- amorphous indium gallium zinc oxide with an atomic ratio of In:Ga:Zn = 1:4:1, 12 O atoms (those within 4 Å of the defect) at an O vacancy (charge 0; the missing O was bonded to 3 Ga; nearest metals Ga at 1.2 Å, Ga at 1.7 Å, Ga at 3.0 Å, Zn at 3.1 Å and Ga at 3.5 Å): r2SCAN (remark: not checked against measurements; a learned potential made the glass) mean initial-state O 1s binding-energy shift (relative to the same atoms without the defect) -0.02 eV
- amorphous Ga-Zn-O with Ga:Zn = 5:1, 14 O atoms (those within 4 Å of the defect) at an O vacancy (charge 0; the missing O was bonded to 3 Ga and 1 Zn; nearest metals Ga at 1.6 Å, Ga at 1.8 Å, Ga at 2.1 Å, Zn at 2.7 Å and Ga at 3.5 Å): r2SCAN (remark: not checked against measurements; a learned potential made the glass) mean initial-state O 1s binding-energy shift (relative to the same atoms without the defect) -0.02 eV
- amorphous In-Ga oxide (In:Ga = 1:5), 10 O atoms (those within 4 Å of the defect) at an O vacancy (charge +2; the missing O was bonded to 3 Ga; nearest metals Ga at 1.6 Å, Ga at 2.4 Å, Ga at 3.1 Å, In at 3.3 Å and Ga at 3.6 Å): r2SCAN (remark: not checked against measurements; a learned potential made the glass; includes a lasting rearrangement of the glass; without the cell's charged background, about 0.2 eV higher per unit of positive charge) mean initial-state O 1s binding-energy shift (relative to the same atoms without the defect) -0.03 eV
- amorphous In-Ga-O with In:Ga = 2:1, 10 O atoms (those within 4 Å of the defect) at interstitial H (charge -1; as H on metal; nearest metals Ga at 1.6 Å, In at 2.1 Å, Ga at 3.0 Å, Ga at 3.1 Å and Ga at 3.4 Å): r2SCAN (remark: not checked against measurements; a learned potential made the glass; usually not the lowest form at this charge; without the cell's charged background, about 0.2 eV higher per unit of positive charge) mean initial-state O 1s binding-energy shift (relative to the same atoms without the defect) -0.08 eV
- amorphous In-Zn-O with In:Zn = 1:1, 12 O atoms (those within 4 Å of the defect) at an O vacancy (charge +2; the missing O was bonded to 2 In and 2 Zn; nearest metals In at 2.1 Å, In at 2.2 Å, Zn at 2.4 Å, Zn at 2.7 Å and Zn at 3.3 Å): r2SCAN (remark: not checked against measurements; a learned potential made the glass; without the cell's charged background, about 0.2 eV higher per unit of positive charge) mean initial-state O 1s binding-energy shift (relative to the same atoms without the defect) 0.20 eV
- amorphous indium gallium zinc oxide with an atomic ratio of In:Ga:Zn = 2:3:1, 8 non-hydroxyl O atoms (those within 4 Å of the defect) at interstitial H (charge -1; as a hydroxyl; nearest metals Zn at 2.4 Å, Zn at 2.5 Å, In at 2.6 Å, Ga at 2.9 Å and Ga at 3.3 Å): r2SCAN (remark: not checked against measurements; a learned potential made the glass; metals trap two of the electrons, and in HSE06 such forms are almost never as stable as charge +1; includes a lasting rearrangement of the glass; without the cell's charged background, about 0.2 eV higher per unit of positive charge) mean initial-state O 1s binding-energy shift (relative to the same atoms without the defect) -0.18 eV
- amorphous In-Zn-O with In:Zn = 2:1, 13 O atoms (those within 4 Å of the defect) at interstitial H (charge -1; as H on metal; nearest metals Zn at 1.7 Å, In at 1.9 Å, Zn at 2.8 Å, Zn at 3.0 Å and Zn at 3.4 Å): r2SCAN (remark: not checked against measurements; a learned potential made the glass; usually not the lowest form at this charge; includes a lasting rearrangement of the glass; without the cell's charged background, about 0.2 eV higher per unit of positive charge) mean initial-state O 1s binding-energy shift (relative to the same atoms without the defect) -0.10 eV
- amorphous indium gallium zinc oxide with an atomic ratio of In:Ga:Zn = 10:1:1, 105 O atoms, non-defective cell, melt-quench realization 5: r2SCAN (remark: not checked against measurements; a learned potential made the glass) mean initial-state O 1s binding-energy shift (of the 12 bonded to 2 In and 1 Ga, relative to the mean of all) 0.03 eV, mean initial-state O 1s binding-energy shift (of the 3 bonded to 2 In, 1 Ga and 1 Zn, relative to the mean of all) 0.32 eV, mean initial-state O 1s binding-energy shift (of the 3 bonded to 2 In and 1 Zn, relative to the mean of all) -0.47 eV, mean initial-state O 1s binding-energy shift (of the 24 bonded to 3 In, relative to the mean of all) -0.30 eV, mean initial-state O 1s binding-energy shift (of the 9 bonded to 3 In and 1 Ga, relative to the mean of all) 0.32 eV, mean initial-state O 1s binding-energy shift (of the 15 bonded to 3 In and 1 Zn, relative to the mean of all) 0.06 eV
- In₂O₃ (amorphous), 11 non-hydroxyl O atoms (those within 4 Å of the defect) at interstitial H (charge -1; as a hydroxyl; nearest metals In at 2.5 Å, In at 2.6 Å, In at 2.8 Å, In at 2.9 Å and In at 3.3 Å): r2SCAN (remark: not checked against measurements; a learned potential made the glass; it may ionize in a larger cell; metals trap two of the electrons, and in HSE06 such forms are almost never as stable as charge +1; without the cell's charged background, about 0.2 eV higher per unit of positive charge) mean initial-state O 1s binding-energy shift (relative to the same atoms without the defect) -0.25 eV
- amorphous Ga-Zn-O with Ga:Zn = 1:1, 11 O atoms (those within 4 Å of the defect) at an O vacancy (charge 0; the missing O was bonded to 1 Ga and 2 Zn; nearest metals Ga at 1.5 Å, Zn at 1.6 Å, Zn at 1.7 Å, Zn at 3.5 Å and Zn at 3.6 Å): r2SCAN (remark: not checked against measurements; a learned potential made the glass) mean initial-state O 1s binding-energy shift (relative to the same atoms without the defect) 0.00 eV
- amorphous indium gallium zinc oxide with an atomic ratio of In:Ga:Zn = 4:1:1, 14 O atoms (those within 4 Å of the defect) at an O vacancy holding one H (charge -1; as H on metal; the missing O was bonded to 2 In, 1 Ga and 1 Zn; nearest metals In at 1.7 Å, Ga at 1.8 Å, Zn at 2.3 Å, In at 2.5 Å and Zn at 3.8 Å): r2SCAN (remark: not checked against measurements; a learned potential made the glass; metals trap two of the electrons, and in HSE06 such forms are almost never as stable as charge +1; without the cell's charged background, about 0.2 eV higher per unit of positive charge) mean initial-state O 1s binding-energy shift (relative to the same atoms without the defect) 0.01 eV
- amorphous indium gallium zinc oxide with an atomic ratio of In:Ga:Zn = 3:2:1, 102 O atoms, non-defective cell, melt-quench realization 4: r2SCAN (remark: not checked against measurements; a learned potential made the glass) mean initial-state O 1s binding-energy shift (of the 13 bonded to 2 In and 1 Ga, relative to the mean of all) -0.22 eV, mean initial-state O 1s binding-energy shift (of the 6 bonded to 2 In and 2 Ga, relative to the mean of all) 0.26 eV, mean initial-state O 1s binding-energy shift (of the 7 bonded to 2 In, 1 Ga and 1 Zn, relative to the mean of all) 0.18 eV, mean initial-state O 1s binding-energy shift (of the 3 bonded to 2 In and 1 Zn, relative to the mean of all) -0.24 eV, mean initial-state O 1s binding-energy shift (of the 7 bonded to 3 In, relative to the mean of all) -0.52 eV, mean initial-state O 1s binding-energy shift (of the 16 bonded to 3 In and 1 Ga, relative to the mean of all) 0.20 eV
- amorphous Ga-Zn-O with Ga:Zn = 1:2, 13 non-hydroxyl O atoms (those within 4 Å of the defect) at interstitial H (charge -1; as a hydroxyl; nearest metals Zn at 2.4 Å, Zn at 2.4 Å, Zn at 2.4 Å, Zn at 2.7 Å and Ga at 2.9 Å): r2SCAN (remark: not checked against measurements; a learned potential made the glass; it may ionize in a larger cell; metals trap two of the electrons, and in HSE06 such forms are almost never as stable as charge +1; includes a lasting rearrangement of the glass; without the cell's charged background, about 0.2 eV higher per unit of positive charge) mean initial-state O 1s binding-energy shift (relative to the same atoms without the defect) -0.01 eV
- amorphous In-Ga-Zn oxide (In:Ga:Zn = 3:1:1), 14 O atoms (those within 4 Å of the defect) at an O vacancy (charge 0; the missing O was bonded to 1 In and 2 Ga; nearest metals In at 1.4 Å, Ga at 1.8 Å, Ga at 2.3 Å, In at 3.5 Å and In at 3.5 Å): r2SCAN (remark: not checked against measurements; a learned potential made the glass; it may ionize in a larger cell) mean initial-state O 1s binding-energy shift (relative to the same atoms without the defect) 0.08 eV
- amorphous In-Ga-Zn oxide (In:Ga:Zn = 1:2:1), 13 O atoms (those within 4 Å of the defect) at an O vacancy holding one H (charge -1; as H on metal; the missing O was bonded to 1 In and 2 Zn; nearest metals Zn at 1.7 Å, Zn at 1.9 Å, In at 2.3 Å, Ga at 3.3 Å and Ga at 3.7 Å): r2SCAN (remark: not checked against measurements; a learned potential made the glass; metals trap two of the electrons, and in HSE06 such forms are almost never as stable as charge +1; without the cell's charged background, about 0.2 eV higher per unit of positive charge) mean initial-state O 1s binding-energy shift (relative to the same atoms without the defect) 0.11 eV